Simulation summary

* ScInN2 (Pmmn): PBE (remark: doubtful: it includes the strain energy of another functional's geometry) ΔE$_f$ -0.74 eV atom⁻¹
* anatase-type SnO2 (I41/amd), (001) surface, 15.6 Å film: PBE mean NN distance 2.089 Å, slab thickness between the outermost nuclei 14.16 Å, shortest interatomic distance d$_{min}$ 2.080 Å
* NiBr$_2$ (R$\bar{3}$m), nanosheet, N = 3 layers: LDA (VWN) largest local spin magnetic moment μ$_{spin}$ 1.341 μ_B
* MgZnCd$_4$O$_6$ (Cm): SevenNet-l3i5 (machine-learned potential) atomic volume 15.3 Å3/atom
* Hf$_2$S$_3$Se, nanosheet: WC IP 6.06 eV
* rock-salt HfC (Fm-3m), (110) surface, 9.8 Å film: PBEsol mean NN distance 2.213 Å, slab thickness between the outermost nuclei 7.989 Å, shortest interatomic distance d$_{min}$ 2.158 Å
* SnSSe (P3m1), nanosheet, N = 2 layers: PBE+D3(BJ) cleavage energy E$_{cl}$ 0.36 J/m²
* HfZrO$_4$ (I4$_1$/a), (1 1 0) facet, 3.6 Å thin film: HSE06@PBE EA 1.69 eV